Simulation summary

1. Ga2Ru3Sc (space group P-3m1): DFT (r2SCAN) interband ε2 (3 eV) 15, interband ε2 (5 eV) 12
2. RhLaAs (space group P-6m2): DFT (r2SCAN) interband ε2 (3 eV) 8.1, interband ε2 (5 eV) 10
3. Bi2Au2Sr3 (space group C2/m): r²SCAN+rVV10 interband ε2 (0.5 eV) 12, interband ε2 (0.75 eV) 6.6, interband ε2 (1 eV) 7.3, interband ε2 (1.25 eV) 11, interband ε2 (1.5 eV) 11, interband ε2 (2 eV) 8.5
4. Cu9La2Ca (space group R-3m): DFT (r2SCAN) interband ε2 (3 eV) 9.2, interband ε2 (5 eV) 6.2
5. Rh6Ta2B (space group Fm-3m): DFT (r2SCAN) interband ε2 (0.5 eV) 33, interband ε2 (0.75 eV) 44, interband ε2 (1 eV) 43, interband ε2 (1.25 eV) 26, interband ε2 (1.5 eV) 18, interband ε2 (2 eV) 20
6. GaInCa2 (space group P4/mmm): DFT (r2SCAN) interband ε2 (3 eV) 8.6, interband ε2 (5 eV) 4.2
7. GaIrBa (space group P63/mmc): DFT (r2SCAN) interband ε2 (3 eV) 8.6, interband ε2 (5 eV) 2.8
8. Ga9Mn2Ca (space group P6/mmm): DFT (r2SCAN) interband ε2 (0.5 eV) 66, interband ε2 (0.75 eV) 42, interband ε2 (1 eV) 41, interband ε2 (1.25 eV) 40, interband ε2 (1.5 eV) 29, interband ε2 (2 eV) 32
9. SnYSe (space group I4/mmm): r²SCAN+rVV10 interband ε2 (0.5 eV) 5.2, interband ε2 (0.75 eV) 7.6, interband ε2 (1 eV) 4.3, interband ε2 (1.25 eV) 5.3, interband ε2 (1.5 eV) 11, interband ε2 (2 eV) 4.5
10. Al2Ni3Ba (space group P6/mmm): DFT (r2SCAN) interband ε2 (0.5 eV) 52, interband ε2 (0.75 eV) 52, interband ε2 (1 eV) 46, interband ε2 (1.25 eV) 25, interband ε2 (1.5 eV) 21, interband ε2 (2 eV) 8.5
11. Bi2SnCa4 (space group C2/m): r²SCAN+rVV10 interband ε2 (0.5 eV) 92, interband ε2 (0.75 eV) 35, interband ε2 (1 eV) 10, interband ε2 (1.25 eV) 5.2, interband ε2 (1.5 eV) 4.5, interband ε2 (2 eV) 8.8
12. ZnRu4Ti5 (space group P4/mmm): DFT (r2SCAN) interband ε2 (0.5 eV) 64, interband ε2 (0.75 eV) 33, interband ε2 (1 eV) 23, interband ε2 (1.25 eV) 21, interband ε2 (1.5 eV) 25, interband ε2 (2 eV) 35